First-principles data

When a neutral Mn-on-Y antisite in BaYMnS4 (#11) (28-atom cell, from the pure elements) is calculated with r2SCAN, the E_form is 4.56 eV.

We ran r2SCAN on a neutral Ga interstitial in Co2GaGe2 (#164) (30-atom cell, from the pure elements) and found that its E_form is 2.65 eV.

We ran HSE06 on the (010) surface of LaRh6In5 (#65) (13.6 Å film) and found that its DOS within ~0.2 eV of E_F is 0.392 states/eV per atom.

When ScMoO4F (C2/m) is calculated with PET-OMAD-S (machine-learned potential), the lowest zone-centre optic mode frequency (negative when imaginary) is 39.39 cm⁻¹.

When zinc-blende cadmium(II) selenide is calculated with AFQMC, the E_coh is 2.590 eV/atom. In the lab, CdSe (P63mc) shows a cohesive energy of 108.8 kcal/mol (atomization energy per formula unit).

When the (11-20) surface of W3MoC4 (#187) (7.2 Å film) is calculated with r2SCAN+SOC (remark: doubtful), the DOS within ~0.2 eV of E_F is 0.360 states/eV per atom.

When the (110) surface of CrCoB (#69) (3.5 Å film) is calculated with PBEsol (remark: doubtful), the E_surf is 3.32 J m⁻².

We ran r2SCAN on a neutral I vacancy in CsVI3 (#194) (30-atom cell) (remark: not the ground state) and found that its calculated widest DOS gap near the Fermi level E_F is 1.117 eV and its calculated gap between the highest occupied and lowest unoccupied levels is 1.117 eV.

We ran r2SCAN on the (11-20) surface of NaCrSe2 (#160) (5.6 Å film) and found that its E_surf is 0.77 J m⁻².

When SrScAgTe3 (Cmcm) is calculated with PBEsol, the cell volume per atom is 27.9 Å³ per atom.

We ran r2SCAN+rVV10 on the (101) surface of Zr5NiZn4 (#123) (9.6 Å film) and found that its E_surf is 2.10 J m⁻².

When Zn4P6N12O (#217) is calculated with HSE06, the calculated widest DOS gap near the Fermi level E_F is 4.604 eV and the calculated gap between the highest occupied and lowest unoccupied levels is 4.604 eV.